{"formula": "Pd4/Al(111)", "case": "lowest-energy geometry found, no chemical reaction with the support", "xc": "PBEsol", "remark": "the same calculation in r2SCAN+rVV10 missed its lab check; a larger cell may hold a lower, longer shape; rests on an intact structure that is metastable against reacting with the surface", "energy gain per atom on clustering of isolated adatoms (positive if clustering is favorable) [eV]": 0.20, "single-atom removal energy, referenced to an isolated adatom on the surface [eV]": 0.29, "E/atom above the bulk metal [eV]": -0.43, "E_bind per atom, free-atom reference (positive = stable) [eV]": 4.87, "reaction energy for dissociation into adsorbed fragments of 2 and 2 atoms [eV]": 0.43}
{"formula": "2-atom Sn cluster on bare W-terminated WC(0001)", "case": "lowest-energy geometry found, no chemical reaction with the support", "xc": "RPBE", "remark": "the same calculation in r2SCAN+rVV10 missed its lab check", "energy gain per atom on clustering of isolated adatoms (positive if clustering is favorable) [eV]": 0.29, "single-atom removal energy, referenced to an isolated adatom on the surface [eV]": 0.58, "E_bind per atom, free-atom reference (positive = stable) [eV]": 3.71}
{"formula": "3-atom Zn cluster adsorbed on Si(111) whose top Si atoms each carry one CH3", "case": "lowest-energy geometry found, no chemical reaction with the support", "xc": "rev-vdW-DF2", "remark": "the same calculation in r2SCAN+rVV10 missed its lab check; may include a change of the surface itself", "energy gain per atom on clustering of isolated adatoms (positive if clustering is favorable) [eV]": 0.07, "single-atom removal energy, referenced to an isolated adatom on the surface [eV]": 0.17, "E/atom above the bulk metal [eV]": 0.94, "E_bind per atom, free-atom reference (positive = stable) [eV]": 0.16}
{"formula": "Mn_5 cluster on monolayer MoS2", "case": "lowest-energy geometry found, no chemical reaction with the support", "xc": "PBEsol", "remark": "the same calculation in r2SCAN+rVV10 missed its lab check", "energy gain per atom on clustering of isolated adatoms (positive if clustering is favorable) [eV]": 0.93}
{"formula": "a 4-atom Bi cluster on β-Si3N4(10-10) with 4.5 NH2 and 4.5 NH per nm²", "case": "lowest form found, unreacted with the surface", "xc": "r2SCAN+rVV10", "remark": "this method missed its lab check", "energy gain per atom on clustering of isolated adatoms (positive if clustering is favorable) [eV]": 1.84, "single-atom removal energy, referenced to an isolated adatom on the surface [eV]": 2.79, "E_bind per atom, free-atom reference (positive = stable) [eV]": 2.16, "reaction energy for dissociation into adsorbed fragments of 2 and 2 atoms [eV]": 2.61}
{"formula": "5-atom Mg cluster on hydroxylated monoclinic HfO2(-111), with 2.3 terminal OH and 2.3 bridging OH per nm²", "case": "lowest-energy geometry found, no chemical reaction with the support", "xc": "r2SCAN+rVV10", "remark": "this method missed its lab check", "energy gain per atom on clustering of isolated adatoms (positive if clustering is favorable) [eV]": 0.35, "E/atom above the bulk metal [eV]": 0.62, "E_bind per atom, free-atom reference (positive = stable) [eV]": 1.20, "reaction energy for dissociation into adsorbed fragments of 3 and 2 atoms [eV]": 0.10}
{"formula": "Re2/Pt(111)", "case": "lowest-energy geometry found, no chemical reaction with the support", "xc": "r2SCAN+rVV10", "remark": "this method missed its lab check; the program warned about an electronic state", "energy gain per atom on clustering of isolated adatoms (positive if clustering is favorable) [eV]": 0.50, "single-atom removal energy, referenced to an isolated adatom on the surface [eV]": 0.99, "E/atom above the bulk metal [eV]": 2.25, "E_bind per atom, free-atom reference (positive = stable) [eV]": 5.71}
{"formula": "Nb_4 cluster on monolayer MoSe2", "case": "lowest-energy geometry found, no chemical reaction with the support", "xc": "rev-vdW-DF2", "remark": "the same calculation in r2SCAN+rVV10 missed its lab check", "energy gain per atom on clustering of isolated adatoms (positive if clustering is favorable) [eV]": 2.17, "E/atom above the bulk metal [eV]": 2.73}